We ran DFT (LDA) on RuCo2Cu (space group Cm) (+3% biaxial strain in the (100) plane) and found that its DOS near E_F (about ±0.2 eV) is 1.499 states/eV per atom, its average electron speed at the Fermi level is 2.034 10⁵ m/s, its spin polarisation of the electronic states near the Fermi level is -28.51 % and its maximum site-projected spin moment is 1.510 μ_B. When Cu2Sc (space group I4/mmm, tetragonal) (10 GPa) is calculated with RPBE, the DOS near E_F (about ±0.2 eV) is 0.380 states/eV per atom and the average electron speed at the Fermi level is 5.054 10⁵ m/s. We ran DFT (LDA) on Cd2OTe (space group P3m1, trigonal) (1 GPa) and found that its DOS near E_F (about ±0.2 eV) is 0.262 states/eV per atom. When Fe3SO6 (space group R3, rhombohedral) (15 GPa) is calculated with DFT (LDA), the DOS near E_F (about ±0.2 eV) is 0.773 states/eV per atom, the spin polarisation of the electronic states near the Fermi level is -54.88 % and the maximum site-projected spin moment is 3.101 μ_B. We ran WC on Fe3CoMnNi (space group P4mm) (+3.6% shear strain between [001] and [110]) (remark: doubtful) and found that its DOS near E_F (about ±0.2 eV) is 1.171 states/eV per atom, its spin polarisation of the electronic states near the Fermi level is 11.25 % and its maximum site-projected spin moment is 2.158 μ_B. We ran WC on rutile RuO2 (9 GPa) and found that its DOS near E_F (about ±0.2 eV) is 0.522 states/eV per atom. We ran RPBE on BiCuNiAg (space group P3m1, trigonal) (keeping the AgAuCuBi lattice) and found that its DOS near E_F (about ±0.2 eV) is 0.479 states/eV per atom. We ran DFT-PBE on BaCrSb2 (space group I4/mmm) (+1.5% uniaxial strain along [001]) and found that its DOS near E_F (about ±0.2 eV) is 0.728 states/eV per atom, its maximum site-projected spin moment is 3.285 μ_B, its strain-induced change in total energy is 0.642 meV/atom and its uniaxial stress σ (positive in tension) is 0.569 GPa. We ran DFT-PBEsol on Cd4CuAs3 (space group P-6m2, hexagonal) (3 GPa) and found that its DOS near E_F (about ±0.2 eV) is 0.322 states/eV per atom. When β-Ti is calculated with PBE+SOC, the DOS near E_F (about ±0.2 eV) is 2.178 states/eV per atom and the average electron speed at the Fermi level is 3.115 10⁵ m/s. When TaTiCSi (space group R3m, rhombohedral) (4.5 GPa) is calculated with DFT (LDA), the DOS near E_F (about ±0.2 eV) is 0.575 states/eV per atom and the average electron speed at the Fermi level is 4.427 10⁵ m/s. We ran DFT (LDA) on L21 AlPd2Mn and found that its DOS near E_F (about ±0.2 eV) is 0.497 states/eV per atom, its average electron speed at the Fermi level is 5.889 10⁵ m/s, its spin polarisation of the electronic states near the Fermi level is -22.82 % and its maximum site-projected spin moment is 3.474 μ_B. When AlPd2Mn (phase not stated) is measured, the ordered moment is 4.4 μB (for Mn, disordered, neutron diffraction).